Computed values

At the PBE0-D3(BJ)/SMD//B3LYP-D4 level, the aqueous cleavage of the Si-O bond of Si(OSiH3)2(NH2)-OSiH3 (a cluster model of silicon oxynitride) by HF (3 further explicit waters, etchant at 1 mol/L, associative path) (remark: this method missed its lab check) shows a Gibbs energy of the reactant complex relative to the separated reactants (25 °C) of 17.1 kJ/mol, a Gibbs energy of the first transition state relative to the separated reactants (Si-F forms, 25 °C) of 34.1 kJ/mol, a Gibbs energy of the first intermediate relative to the separated reactants (adduct, 25 °C) of -20.4 kJ/mol, a Gibbs energy of the second transition state relative to the separated reactants (Si-O forms, 25 °C) of 5.5 kJ/mol, a Gibbs energy of the second intermediate relative to the separated reactants (adduct, 25 °C) of -5.7 kJ/mol and a Gibbs energy of the third transition state relative to the separated reactants (3 H transfers, 25 °C) of 21.3 kJ/mol. According to PBE0-D3(BJ)/SMD//B3LYP-D4, Si-N bond breaking in silicon nitride (modeled by the cluster Si(NH2)2F-NHSiH3) by an aqueous etchant of HF plus HCl (reactants plus 3 explicit H2O, preformed etchant complex conc. 1 M, associative mechanism) (remark: this method missed its lab check) has a Gibbs energy of the reactant complex relative to the separated reactants (25 °C) of -19.2 kJ/mol, a Gibbs energy of the first transition state relative to the separated reactants (Si-F forms and H transfer, 25 °C) of -7.9 kJ/mol, a Gibbs energy of the first intermediate relative to the separated reactants (adduct, 25 °C) of -62.5 kJ/mol, a Gibbs energy of the second transition state relative to the separated reactants (H transfer, 25 °C) of -46.7 kJ/mol, a Gibbs energy of the second intermediate relative to the separated reactants (adduct, 25 °C) of -65.4 kJ/mol and a Gibbs energy of the third transition state relative to the separated reactants (Si-O forms, 25 °C) of -44.8 kJ/mol. At the DLPNO-CCSD(T)/CBS//B3LYP-D4 plus ωB97M-V/SMD solvation level, hydrolytic Si–N scission by the acid H3O⁺(aq) in a Si(NH2)2F-NHSiH3 cluster representing silicon nitride (1 further explicit water, etchant at 1 mol/L, associative path) (remark: this method missed its lab check; with so few waters the separated reactants lie too high, so the etchant seems too reactive) shows a Gibbs energy of the reactant complex relative to the separated reactants (25 °C) of -22.7 kJ/mol, a Gibbs energy of the first transition state relative to the separated reactants (Si-O forms, 25 °C) of -18.6 kJ/mol, a Gibbs energy of the first intermediate relative to the separated reactants (adduct, 25 °C) of -38.5 kJ/mol, a Gibbs energy of the second transition state relative to the separated reactants (2 H transfers, 25 °C) of -7.5 kJ/mol, a Gibbs energy of the second intermediate relative to the separated reactants (adduct, 25 °C) of -101.2 kJ/mol and a Gibbs energy of the third transition state relative to the separated reactants (Si-O forms and H transfer, 25 °C) of -18.0 kJ/mol. At the LC-ωPBE-D3(BJ)/SMD//B3LYP-D4 level, the oxidation of the Si-Si bond in the silicon cluster model SiF3-SiH3 by H2O2 in aqueous solution (3 additional explicit water molecules, 1 M etchant, stepwise oxidation) (remark: this method missed its lab check) shows a Gibbs energy of the reactant complex relative to the separated reactants (25 °C) of 30.1 kJ/mol, a Gibbs energy of the first transition state relative to the separated reactants (Si-O forms, 25 °C) of 36.3 kJ/mol, a Gibbs energy of the first intermediate relative to the separated reactants (adduct, 25 °C) of 33.8 kJ/mol, a Gibbs energy of the second intermediate relative to the separated reactants (adduct, 25 °C) of 30.1 kJ/mol, a Gibbs energy of the third transition state relative to the separated reactants (Si-O forms, Si-Si breaks, O-O breaks and H transfer, 25 °C) of 80.8 kJ/mol and a Gibbs energy of the product complex relative to the separated reactants (25 °C) of -515.2 kJ/mol. According to PBE0-D3(BJ)/SMD//B3LYP-D4, Si–C bond cleavage in the SiC or SiCO cluster model Si(OH)F2-CH2SiH3 by HF in aqueous solution (1 M etchant, 3 more waters treated explicitly, associative channel) (remark: this method missed its lab check) has a Gibbs energy of the reactant complex relative to the separated reactants (25 °C) of 16.8 kJ/mol, a Gibbs energy of the first transition state relative to the separated reactants (Si-F forms and 2 H transfers, 25 °C) of 53.0 kJ/mol, a Gibbs energy of the intermediate relative to the separated reactants (adduct, 25 °C) of 25.8 kJ/mol, a Gibbs energy of the second transition state relative to the separated reactants (Si-C breaks and H transfer, 25 °C) of 144.9 kJ/mol and a Gibbs energy of the product complex relative to the separated reactants (25 °C) of -46.6 kJ/mol. According to PBE0-D3(BJ)/SMD//B3LYP-D4, aqueous hydrolysis of the silicon–nitrogen bond by H2O in silicon nitride modeled as the Si(NH2)3-NHSi(NH2)3 cluster (pure water, 3 explicit water molecules added, via the associative pathway) (remark: this method missed its lab check) has a Gibbs energy of the reactant complex relative to the separated reactants (25 °C) of -7.7 kJ/mol, a Gibbs energy of the first transition state relative to the separated reactants (Si-O forms, 25 °C) of 64.1 kJ/mol, a Gibbs energy of the first intermediate relative to the separated reactants (adduct, 25 °C) of -14.5 kJ/mol, a Gibbs energy of the second transition state relative to the separated reactants (2 H transfers, 25 °C) of 20.4 kJ/mol, a Gibbs energy of the second intermediate relative to the separated reactants (adduct, 25 °C) of 2.5 kJ/mol and a Gibbs energy of the third transition state relative to the separated reactants (Si-N breaks, 25 °C) of 20.4 kJ/mol. At the LC-ωPBE-D3(BJ)/SMD//B3LYP-D4 level, Si–H bond oxidation by peracetic acid (PAA) in water for the SiH2(GeH3)-H cluster model of SiGe (3 additional explicit water molecules, 1 M etchant, stepwise oxidation) (remark: this method missed its lab check) shows a Gibbs energy of the reactant complex relative to the separated reactants (25 °C) of 22.4 kJ/mol, a Gibbs energy of the intermediate relative to the separated reactants (adduct, 25 °C) of 93.8 kJ/mol, a Gibbs energy of the second transition state relative to the separated reactants (H-O forms, Si-H breaks, O-O breaks and H transfer, 25 °C) of 157.0 kJ/mol and a Gibbs energy of the product complex relative to the separated reactants (25 °C) of -398.2 kJ/mol. At the r²SCAN-D4/SMD//B3LYP-D4 level, the aqueous cleavage of the Ge-Si bond of Ge(SiH3)3-SiH3 (a cluster model of SiGe) by OH⁻ (3 further explicit waters, etchant at 1 mol/L, direct path with no adduct) (remark: this method missed its lab check) shows a Gibbs energy of the reactant complex relative to the separated reactants (25 °C) of 31.9 kJ/mol, a Gibbs energy of the intermediate relative to the separated reactants (with the bond broken and a new group on the center, 25 °C) of 123.7 kJ/mol, a Gibbs energy of the second transition state relative to the separated reactants (H transfer, 25 °C) of 119.8 kJ/mol and a Gibbs energy of the product complex relative to the separated reactants (25 °C) of 41.3 kJ/mol. At the LC-ωPBE-D3(BJ)/SMD//B3LYP-D4 level, the breaking of the silicon–silicon bond in SiH2(SiH3)-SiH3 (a molecular model of silicon) by HF together with HCl in water (1 M pre-complexed etchant, +3 explicit H2O, direct reaction, no adduct formed) (remark: this method missed its lab check; a structure keeps a stray imaginary mode) shows a Gibbs energy of the reactant complex relative to the separated reactants (25 °C) of 29.0 kJ/mol. According to ωB97M-V/SMD//B3LYP-D4, Si–O bond cleavage in Si(OSiH3)F2-OSiH3 (a cluster model of SiO2) by HF in aqueous solution (1 M etchant, 4 more waters treated explicitly, associative channel) (remark: this method missed its lab check) has a Gibbs energy of the reactant complex relative to the separated reactants (25 °C) of 26.3 kJ/mol, a Gibbs energy of the first transition state relative to the separated reactants (Si-F forms, 25 °C) of 33.7 kJ/mol, a Gibbs energy of the first intermediate relative to the separated reactants (adduct, 25 °C) of 15.7 kJ/mol, a Gibbs energy of the second transition state relative to the separated reactants (Si-O forms, 25 °C) of 42.3 kJ/mol, a Gibbs energy of the second intermediate relative to the separated reactants (adduct, 25 °C) of 35.6 kJ/mol and a Gibbs energy of the third intermediate relative to the separated reactants (adduct, 25 °C) of 25.2 kJ/mol. According to ωB97M-V/SMD//B3LYP-D4, NH3-mediated hydrolytic cleavage of the Si–Si bond of the silicon model cluster Si(SiH3)(OH)2-SiH3 in water (1 M etchant, 3 more waters treated explicitly, associative channel) (remark: this method missed its lab check) has a Gibbs energy of the reactant complex relative to the separated reactants (25 °C) of 15.7 kJ/mol, a Gibbs energy of the first transition state relative to the separated reactants (Si-O forms and H transfer, 25 °C) of 51.8 kJ/mol, a Gibbs energy of the intermediate relative to the separated reactants (adduct, 25 °C) of 42.5 kJ/mol and a Gibbs energy of the product complex relative to the separated reactants (25 °C) of -88.7 kJ/mol. At the DLPNO-CCSD(T)/CBS//B3LYP-D4 plus ωB97M-V/SMD solvation level, the hydrolysis of the Si–O bond of Si(OSiH3)2(CH3)-OSiH3 (a low-k organosilicate cluster model) in aqueous solution (pure water, 3 explicit water molecules added, via the associative pathway) (remark: this method missed its lab check) shows a Gibbs energy of the reactant complex relative to the separated reactants (25 °C) of 28.5 kJ/mol, a Gibbs energy of the first transition state relative to the separated reactants (Si-O forms and 2 H transfers, 25 °C) of 128.6 kJ/mol, a Gibbs energy of the first intermediate relative to the separated reactants (adduct, 25 °C) of 119.3 kJ/mol, a Gibbs energy of the second intermediate relative to the separated reactants (adduct, 25 °C) of 106.5 kJ/mol, a Gibbs energy of the third transition state relative to the separated reactants (Si-O breaks and 3 H transfers, 25 °C) of 122.9 kJ/mol and a Gibbs energy of the product complex relative to the separated reactants (25 °C) of 35.8 kJ/mol. According to ωB97M-V/SMD//B3LYP-D4, Si(GeH3)2(OH)-H + H2O (aqueous Si-H cleavage, SiGe cluster model) (pure water, 3 explicit water molecules added, via the associative pathway) (remark: this method missed its lab check) has a Gibbs energy of the reactant complex relative to the separated reactants (25 °C) of 11.2 kJ/mol, a Gibbs energy of the intermediate relative to the separated reactants (adduct, 25 °C) of 89.1 kJ/mol, a Gibbs energy of the second transition state relative to the separated reactants (Si-H breaks and H transfer, 25 °C) of 103.0 kJ/mol and a Gibbs energy of the product complex relative to the separated reactants (25 °C) of -63.4 kJ/mol. At the DLPNO-CCSD(T)/CBS//B3LYP-D4 plus ωB97M-V/SMD solvation level, the aqueous cleavage of the Si-O bond of Si(OSiH3)2(CH3)-OSiH3 (a cluster model of a low-k organosilicate) by acid hydrolysis with H3O⁺ (3 further explicit waters, etchant at 1 mol/L, associative path) (remark: this method missed its lab check; probably too high, as the hydronium must stay beside the bond) shows a Gibbs energy of the reactant complex relative to the separated reactants (25 °C) of 48.0 kJ/mol, a Gibbs energy of the first transition state relative to the separated reactants (Si-O forms and H transfer, 25 °C) of 105.0 kJ/mol, a Gibbs energy of the intermediate relative to the separated reactants (adduct, 25 °C) of 89.2 kJ/mol, a Gibbs energy of the second transition state relative to the separated reactants (Si-O breaks, 25 °C) of 95.2 kJ/mol and a Gibbs energy of the product complex relative to the separated reactants (25 °C) of 65.4 kJ/mol. At the ωB97M-V/C-PCM//B3LYP-D4 level, Sc–O bond cleavage in Sc(OH)2(H2O)-OSc(OH)2(H2O) (a cluster model of Sc2O3) by HF in aqueous solution (with 3 extra explicit water molecules and 1 M etchant, route where the new group first attaches to the metal) (remark: this method missed its lab check; includes the metal's uptake of water; the metal may hold too few waters; forms with a further bridge, which can be much lower, were left out) shows a Gibbs energy of the reactant complex relative to the separated reactants (25 °C) of -85.5 kJ/mol, a Gibbs energy of the first transition state relative to the separated reactants (Sc-F forms, 25 °C) of -52.7 kJ/mol, a Gibbs energy of the first intermediate relative to the separated reactants (with the bond whole and a new group other than water on the metal, 25 °C) of -146.3 kJ/mol, a Gibbs energy of the second transition state relative to the separated reactants (2 H transfers, 25 °C) of -91.0 kJ/mol, a Gibbs energy of the second intermediate relative to the separated reactants (with the bond whole and a new group other than water on the metal, 25 °C) of -93.8 kJ/mol and a Gibbs energy of the third transition state relative to the separated reactants (Sc-O breaks, 25 °C) of -81.3 kJ/mol. At the r²SCAN-D4/SMD//B3LYP-D4 level, the aqueous cleavage of the Si-O bond of Si(OH)F2-OSiH3 (a cluster model of SiO2) by H2F3⁻ (3 further explicit waters, etchant at 1 mol/L, associative path) (remark: this method missed its lab check) shows a Gibbs energy of the reactant complex relative to the separated reactants (25 °C) of 11.7 kJ/mol, a Gibbs energy of the first transition state relative to the separated reactants (Si-F forms and 2 H transfers, 25 °C) of 15.6 kJ/mol, a Gibbs energy of the first intermediate relative to the separated reactants (adduct, 25 °C) of -7.9 kJ/mol, a Gibbs energy of the second transition state relative to the separated reactants (H transfer, 25 °C) of -6.3 kJ/mol, a Gibbs energy of the second intermediate relative to the separated reactants (adduct, 25 °C) of -3.5 kJ/mol and a Gibbs energy of the third transition state relative to the separated reactants (Si-F forms and H transfer, 25 °C) of 8.8 kJ/mol. According to PBE0-D3(BJ)/SMD//B3LYP-D4, aqueous hydrolysis of the silicon–nitrogen bond by H2O in silicon nitride modeled as the Si(OH)3-NH2 cluster (no further explicit waters, etchant at 1 mol/L, associative path) (remark: this method missed its lab check) has a Gibbs energy of the reactant complex relative to the separated reactants (25 °C) of 4.9 kJ/mol, a Gibbs energy of the first transition state relative to the separated reactants (Si-O forms and H transfer, 25 °C) of 84.7 kJ/mol, a Gibbs energy of the intermediate relative to the separated reactants (adduct, 25 °C) of -11.0 kJ/mol, a Gibbs energy of the second transition state relative to the separated reactants (Si-N breaks, 25 °C) of 1.4 kJ/mol and a Gibbs energy of the product complex relative to the separated reactants (25 °C) of -43.9 kJ/mol. According to PBE0-D3(BJ)/SMD//B3LYP-D4, the aqueous-phase scission of the Si-O linkage by NH2O⁻ in the Si(CH3)(OH)2-OSiH3 cluster representing an organosilicate low-κ dielectric (1 M etchant, 3 more waters treated explicitly, associative channel) (remark: this method missed its lab check) has a Gibbs energy of the reactant complex relative to the separated reactants (25 °C) of -27.4 kJ/mol, a Gibbs energy of the first transition state relative to the separated reactants (Si-O forms, 25 °C) of 29.1 kJ/mol, a Gibbs energy of the intermediate relative to the separated reactants (adduct, 25 °C) of 20.1 kJ/mol, a Gibbs energy of the second transition state relative to the separated reactants (Si-O breaks, 25 °C) of 38.0 kJ/mol and a Gibbs energy of the product complex relative to the separated reactants (25 °C) of -11.7 kJ/mol. According to ωB97M-V/SMD//B3LYP-D4, the aqueous cleavage of the Zr-O bond of ZrF3-OZr(OH)3 (a cluster model of ZrO2) by water (3 further explicit waters, in pure water, hydrolysis) (remark: this method missed its lab check; includes the metal's uptake of water; the metal may hold too few waters; forms with a further bridge, which can be much lower, were left out) has a Gibbs energy of the reactant complex relative to the separated reactants (25 °C) of -85.3 kJ/mol, a Gibbs energy of the transition state relative to the separated reactants (Zr-O breaks, 25 °C) of -40.8 kJ/mol and a Gibbs energy of the product complex relative to the separated reactants (25 °C) of -71.7 kJ/mol. According to ωB97M-V/SMD//B3LYP-D4, the H3PO4-aided breaking of the Si-F bond of Si(OH)3-F by H2O under aqueous conditions (1 M etchant, 3 more waters treated explicitly, associative channel) (remark: this method missed its lab check) has a Gibbs energy of the reactant complex relative to the separated reactants (25 °C) of 13.8 kJ/mol, a Gibbs energy of the first transition state relative to the separated reactants (Si-O forms, 25 °C) of 54.0 kJ/mol, a Gibbs energy of the first intermediate relative to the separated reactants (adduct, 25 °C) of 47.2 kJ/mol, a Gibbs energy of the second intermediate relative to the separated reactants (adduct, 25 °C) of 58.5 kJ/mol, a Gibbs energy of the third transition state relative to the separated reactants (Si-F breaks and H transfer, 25 °C) of 76.3 kJ/mol and a Gibbs energy of the product complex relative to the separated reactants (25 °C) of 48.7 kJ/mol. At the LC-ωPBE-D3(BJ)/SMD//B3LYP-D4 level, the aqueous cleavage of the Si-O bond of Si(CH3)3-OSi(OH)3 (a cluster model of a silylated oxide or low-k film) by HF with H3O⁺ (3 further explicit waters, etchant at 1 mol/L, its parts already together, direct path with no adduct) (remark: this method missed its lab check) shows a Gibbs energy of the reactant complex relative to the separated reactants (25 °C) of 24.3 kJ/mol, a Gibbs energy of the transition state relative to the separated reactants (Si-F forms, Si-O breaks and 3 H transfers, 25 °C) of 97.5 kJ/mol and a Gibbs energy of the product complex relative to the separated reactants (25 °C) of 17.6 kJ/mol. At the PBE0-D3(BJ)/SMD//B3LYP-D4 level, the reaction in which peracetic acid oxidizes the Ge–Sn bond of the GeSn model cluster GeH2(OH)–SnH3 in water (+3 explicit H2O, 1 M etchant, 1-step oxidation) (remark: this method missed its lab check) shows a Gibbs energy of the reactant complex relative to the separated reactants (25 °C) of 13.4 kJ/mol, a Gibbs energy of the transition state relative to the separated reactants (Ge-O forms, Sn-O forms, Ge-Sn breaks and O-O breaks, 25 °C) of 102.4 kJ/mol and a Gibbs energy of the product complex relative to the separated reactants (25 °C) of -353.0 kJ/mol. According to ωB97M-V/C-PCM//B3LYP-D4, Hf–O bond cleavage in Hf(OH)3-OHf(OH)3 (a cluster model of HfO2) by NH3 in aqueous solution (with 3 extra explicit water molecules and 1 M etchant, route where the new group first attaches to the metal) (remark: this method missed its lab check; includes the metal's uptake of water; the metal may hold too few waters; forms with a further bridge, which can be much lower, were left out) has a Gibbs energy of the reactant complex relative to the separated reactants (25 °C) of -119.7 kJ/mol, a Gibbs energy of the first transition state relative to the separated reactants (Hf-N forms, 25 °C) of -107.1 kJ/mol, a Gibbs energy of the intermediate relative to the separated reactants (with the bond whole and a new group other than water on the metal, 25 °C) of -165.1 kJ/mol, a Gibbs energy of the second transition state relative to the separated reactants (Hf-O breaks, 25 °C) of -86.1 kJ/mol and a Gibbs energy of the product complex relative to the separated reactants (25 °C) of -104.5 kJ/mol. According to r²SCAN-D4/SMD//B3LYP-D4, Ga–O bond cleavage in GaF2(H2O)-OGa(OH)2(H2O) (a cluster model of Ga2O3) by H3PO4 in aqueous solution (with 3 extra explicit water molecules and 1 M etchant, route where the new group first attaches to the metal) (remark: this method missed its lab check; includes the metal's uptake of water; the metal may hold too few waters; forms with a further bridge, which can be much lower, were left out) has a Gibbs energy of the reactant complex relative to the separated reactants (25 °C) of -40.3 kJ/mol, a Gibbs energy of the first transition state relative to the separated reactants (Ga-O forms, 25 °C) of -11.5 kJ/mol, a Gibbs energy of the first intermediate relative to the separated reactants (with the bond whole and a new group other than water on the metal, 25 °C) of -45.5 kJ/mol, a Gibbs energy of the second transition state relative to the separated reactants (3 H transfers, 25 °C) of -42.2 kJ/mol, a Gibbs energy of the second intermediate relative to the separated reactants (with the bond whole and a new group other than water on the metal, 25 °C) of -66.3 kJ/mol and a Gibbs energy of the third transition state relative to the separated reactants (Ga-O breaks, 25 °C) of -26.3 kJ/mol.